{"formula": "triclinic MgMn₄S₆", "sg": "P-1, no. 2", "xc": "r2SCAN", "V/N [A^3/atom]": 17.9}